Calculated properties

binary-encounter-Bethe (BEB) theory on G0W0 levels//ωB97X-D3(BJ) run on gaseous MoPhCl5, name: pentachloro(phenyl)molybdenum (remark: not checked against measurements) finished: total ionization cross section at an incident electron energy of 70 eV = 36.7 Å², total ionization cross section at an incident electron energy of 100 eV = 35.2 Å², total ionization cross section at an incident electron energy of 200 eV = 27.3 Å², total ionization cross section at an incident electron energy of 500 eV = 15.7 Å², total ionization cross section at an incident electron energy of 1000 eV = 9.46 Å²
binary-encounter-Bethe (BEB) theory on G0W0 levels//ωB97X-D3(BJ) run on gaseous CFBr2, name: dibromofluoromethyl radical (remark: not checked against measurements) finished: total ionization cross section at an incident electron energy of 70 eV = 10.8 Å², total ionization cross section at an incident electron energy of 100 eV = 10.5 Å², total ionization cross section at an incident electron energy of 200 eV = 8.28 Å², total ionization cross section at an incident electron energy of 500 eV = 4.86 Å², total ionization cross section at an incident electron energy of 1000 eV = 2.94 Å²
binary-encounter-Bethe (BEB) theory on G0W0 levels//ωB97X-D3(BJ) run on gaseous CBr, name: bromomethylidyne radical (remark: not checked against measurements) finished: total ionization cross section at an incident electron energy of 70 eV = 6.01 Å², total ionization cross section at an incident electron energy of 100 eV = 5.70 Å², total ionization cross section at an incident electron energy of 200 eV = 4.35 Å², total ionization cross section at an incident electron energy of 500 eV = 2.47 Å², total ionization cross section at an incident electron energy of 1000 eV = 1.48 Å²
binary-encounter-Bethe (BEB) theory on G0W0 levels//ωB97X-D3(BJ) run on gaseous Ti(iPr)(OMe)3, name: isopropyltrimethoxotitanium (remark: not checked against measurements) finished: total ionization cross section at an incident electron energy of 70 eV = 28.1 Å², total ionization cross section at an incident electron energy of 100 eV = 27.7 Å², total ionization cross section at an incident electron energy of 200 eV = 22.4 Å², total ionization cross section at an incident electron energy of 500 eV = 13.4 Å², total ionization cross section at an incident electron energy of 1000 eV = 8.15 Å²
binary-encounter-Bethe (BEB) theory on Hartree-Fock orbitals with an ωB97M-V threshold run on gaseous SnH3(hmds), name: (bis(trimethylsilyl)amido)trihydridotin (remark: not checked against measurements) finished: total ionization cross section at an incident electron energy of 70 eV = 30.0 Å², total ionization cross section at an incident electron energy of 100 eV = 28.8 Å², total ionization cross section at an incident electron energy of 200 eV = 22.3 Å², total ionization cross section at an incident electron energy of 500 eV = 12.8 Å², total ionization cross section at an incident electron energy of 1000 eV = 7.69 Å²
binary-encounter-Bethe (BEB) theory on G0W0 levels//ωB97X-D3(BJ) run on gaseous FeI2, name: iron diiodide (remark: not checked against measurements) finished: total ionization cross section at an incident electron energy of 70 eV = 14.2 Å², total ionization cross section at an incident electron energy of 100 eV = 13.2 Å², total ionization cross section at an incident electron energy of 200 eV = 10.1 Å², total ionization cross section at an incident electron energy of 500 eV = 5.85 Å², total ionization cross section at an incident electron energy of 1000 eV = 3.56 Å²
binary-encounter-Bethe (BEB) theory on G0W0 levels//ωB97X-D3(BJ) run on gaseous Mg(OiPr)2, name: diisopropoxomagnesium (remark: not checked against measurements) finished: total ionization cross section at an incident electron energy of 70 eV = 24.2 Å², total ionization cross section at an incident electron energy of 100 eV = 23.6 Å², total ionization cross section at an incident electron energy of 200 eV = 18.8 Å², total ionization cross section at an incident electron energy of 500 eV = 11.1 Å², total ionization cross section at an incident electron energy of 1000 eV = 6.71 Å²
binary-encounter-Bethe (BEB) theory on G0W0 levels//ωB97X-D3(BJ) run on gaseous MoCl3(OiPr), name: trichloro(isopropoxo)molybdenum (remark: not checked against measurements) finished: total ionization cross section at an incident electron energy of 70 eV = 25.3 Å², total ionization cross section at an incident electron energy of 100 eV = 24.6 Å², total ionization cross section at an incident electron energy of 200 eV = 19.4 Å², total ionization cross section at an incident electron energy of 500 eV = 11.4 Å², total ionization cross section at an incident electron energy of 1000 eV = 6.88 Å²
binary-encounter-Bethe (BEB) theory on G0W0 levels//ωB97X-D3(BJ) run on gaseous SnBrI2, name: bromodiiodotin (remark: not checked against measurements) finished: total ionization cross section at an incident electron energy of 70 eV = 19.2 Å², total ionization cross section at an incident electron energy of 100 eV = 17.4 Å², total ionization cross section at an incident electron energy of 200 eV = 12.5 Å², total ionization cross section at an incident electron energy of 500 eV = 6.77 Å², total ionization cross section at an incident electron energy of 1000 eV = 3.97 Å²
binary-encounter-Bethe (BEB) theory on G0W0 levels//ωB97X-D3(BJ) run on gaseous RhBr(CO), name: bromo(carbonyl)rhodium (remark: not checked against measurements) finished: total ionization cross section at an incident electron energy of 70 eV = 13.3 Å², total ionization cross section at an incident electron energy of 100 eV = 12.9 Å², total ionization cross section at an incident electron energy of 200 eV = 10.4 Å², total ionization cross section at an incident electron energy of 500 eV = 6.19 Å², total ionization cross section at an incident electron energy of 1000 eV = 3.78 Å²
binary-encounter-Bethe (BEB) theory on G0W0 levels//ωB97X-D3(BJ) run on gaseous [AlI3]2, name: aluminium triiodide dimer (remark: not checked against measurements) finished: total ionization cross section at an incident electron energy of 70 eV = 37.1 Å², total ionization cross section at an incident electron energy of 100 eV = 33.6 Å², total ionization cross section at an incident electron energy of 200 eV = 24.0 Å², total ionization cross section at an incident electron energy of 500 eV = 13.0 Å², total ionization cross section at an incident electron energy of 1000 eV = 7.61 Å²
binary-encounter-Bethe (BEB) theory on G0W0 levels//ωB97X-D3(BJ) run on gaseous AsEt3, name: triethylarsine (remark: not checked against measurements) finished: total ionization cross section at an incident electron energy of 70 eV = 23.0 Å², total ionization cross section at an incident electron energy of 100 eV = 21.9 Å², total ionization cross section at an incident electron energy of 200 eV = 16.9 Å², total ionization cross section at an incident electron energy of 500 eV = 9.66 Å², total ionization cross section at an incident electron energy of 1000 eV = 5.80 Å²
binary-encounter-Bethe (BEB) theory on G0W0 levels//ωB97X-D3(BJ) run on gaseous InMe2(OtBu), name: (tert-butoxo)dimethylindium (remark: not checked against measurements) finished: total ionization cross section at an incident electron energy of 70 eV = 24.9 Å², total ionization cross section at an incident electron energy of 100 eV = 24.3 Å², total ionization cross section at an incident electron energy of 200 eV = 19.5 Å², total ionization cross section at an incident electron energy of 500 eV = 11.6 Å², total ionization cross section at an incident electron energy of 1000 eV = 7.11 Å²
binary-encounter-Bethe (BEB) theory on Hartree-Fock orbitals with an ωB97M-V threshold run on gaseous NbCl4(NEtMe), name: tetrachloro(ethylmethylamido)niobium (remark: not checked against measurements) finished: total ionization cross section at an incident electron energy of 70 eV = 25.2 Å², total ionization cross section at an incident electron energy of 100 eV = 24.6 Å², total ionization cross section at an incident electron energy of 200 eV = 19.5 Å², total ionization cross section at an incident electron energy of 500 eV = 11.4 Å², total ionization cross section at an incident electron energy of 1000 eV = 6.88 Å²
binary-encounter-Bethe (BEB) theory on G0W0 levels//ωB97X-D3(BJ) run on gaseous SiFCl2, name: dichlorofluorosilyl radical (remark: not checked against measurements) finished: total ionization cross section at an incident electron energy of 70 eV = 10.2 Å², total ionization cross section at an incident electron energy of 100 eV = 9.94 Å², total ionization cross section at an incident electron energy of 200 eV = 7.93 Å², total ionization cross section at an incident electron energy of 500 eV = 4.67 Å², total ionization cross section at an incident electron energy of 1000 eV = 2.84 Å²
binary-encounter-Bethe (BEB) theory on Hartree-Fock orbitals with an ωB97M-V threshold run on gaseous BH(tBu)2, name: bis(tert-butyl)borane (remark: not checked against measurements) finished: total ionization cross section at an incident electron energy of 70 eV = 23.4 Å², total ionization cross section at an incident electron energy of 100 eV = 22.8 Å², total ionization cross section at an incident electron energy of 200 eV = 18.0 Å², total ionization cross section at an incident electron energy of 500 eV = 10.5 Å², total ionization cross section at an incident electron energy of 1000 eV = 6.34 Å²